Simulation summary

α-cristobalite SiO$_{2}$(101) with a single-silanol density of 4.9 nm⁻², reaction O-AlMeCl* + NH2 → O-AlCl(CH2)* + NH3 (hydrogen abstraction by a radical; following O-H* + AlMe2Cl → O-AlMeCl* + CH4; the grafted Al is bonded to one O and one OH of the surface), 1.63 nm² surface cell
functional: transition-state theory on r²SCAN+rVV10
remark: not checked against measurements; a lower path may exist; depends by tenths of an eV on whether the radical is hydrogen-bonded; depends on whether the radical takes a hydrogen bond
log10 of the reaction rate per free site (s⁻¹) from the gas phase at 1 Torr and 100 °C: 1.3
log10 of the reaction rate per free site (s⁻¹) from the gas phase at 1 Torr and 200 °C: 1.7
log10 of the reaction rate per free site (s⁻¹) from the gas phase at 1 Torr and 300 °C: 2.0
log10 of the reaction rate per free site (s⁻¹) from the gas phase at 1 Torr and 400 °C: 2.2
log10(k$_{f}$/s⁻¹) at 100 °C starting from the adsorbed pre-reaction complex: 7.4

mono-H-terminated Si(111), one H per top-layer Si, etch step Cl2(g) → Cl (on a further Si) + Cl (on a further Si), with the surface's Si-Si and Si-Si parted, and Si-H formed (the first reaction of Cl2 near the Si-Si back bond of (*Si)SiCl3; once the site has reacted with 2 HCl), surface unit cell of 1.15 nm²
functional: transition-state theory on rev-vdW-DF2//r²SCAN+rVV10
remark: r2SCAN+rVV10 missed its lab check on barriers; another bond may react more easily
log10 of the reaction rate per free site (s⁻¹) from the gas at 1 Torr and 25 °C: -3.0
log10 of the reaction rate per free site (s⁻¹) from the gas at 1 Torr and 250 °C: -0.3
log10 of the reaction rate per free site (s⁻¹) from the gas at 1 Torr and 600 °C: 1.3
log10 of the rate coefficient in s⁻¹ for crossing the activation barrier from the adsorbed state, 25 °C: 2.8
log10 of the rate coefficient in s⁻¹ for crossing the activation barrier from the adsorbed state, 250 °C: 6.9
log10 of the rate coefficient in s⁻¹ for crossing the activation barrier from the adsorbed state, 600 °C: 9.1

β-phase Si$_{3}$N$_{4}$(0001) at coverages of 6.0 NH$_{2}$ nm⁻² and 6.0 NH nm⁻², reaction N-Ta(NH2)(NMe2)3* + NH3 → N-Ta(NH2)2(NMe2)2* + HNMe2 (co-reactant's ligand exchange; following N-H* + Ta(NMe2)5 → N-Ta(NMe2)4* + HNMe2 and then N-Ta(NMe2)4* + NH3 → N-Ta(NH2)(NMe2)3* + HNMe2; the grafted Ta is bonded to one NH of the surface), 1.50 nm² surface cell
functional: transition-state theory on HSE06-D3(BJ)//r²SCAN+rVV10
remark: r2SCAN+rVV10 missed its lab check on barriers
log10 of the reaction rate per free site (s⁻¹) from the gas phase at 1 Torr and 100 °C: -3.8
log10 of the reaction rate per free site (s⁻¹) from the gas phase at 1 Torr and 200 °C: -2.6
log10 of the reaction rate per free site (s⁻¹) from the gas phase at 1 Torr and 300 °C: -1.8
log10 of the reaction rate per free site (s⁻¹) from the gas phase at 1 Torr and 400 °C: -1.3
log10(k$_{f}$/s⁻¹) at 100 °C starting from the adsorbed pre-reaction complex: 3.3
log10(k$_{f}$/s⁻¹) at 200 °C starting from the adsorbed pre-reaction complex: 5.3

mono-H-terminated Ge(111), one H per top-layer Ge, etch step I(g) → I (on its neighbour Ge), with the surface's Ge-Ge (the named bond) parted, which frees GeI3 (the first reaction of I• near the Ge-Ge back bond of (*Ge)GeI3), surface unit cell of 1.25 nm²
functional: transition-state theory on RPBE//r²SCAN+rVV10
remark: r2SCAN+rVV10 missed its lab check on barriers; a barrierless path may exist; a lower path may exist; another bond may react more easily; semilocal DFT tends to lower or remove radicals' barriers; without the halogen atom's spin-orbit coupling
log10 of the reaction rate per free site (s⁻¹) from the gas at 1 Torr and 25 °C: -3.6
log10 of the reaction rate per free site (s⁻¹) from the gas at 1 Torr and 250 °C: -0.3
log10 of the reaction rate per free site (s⁻¹) from the gas at 1 Torr and 600 °C: 1.5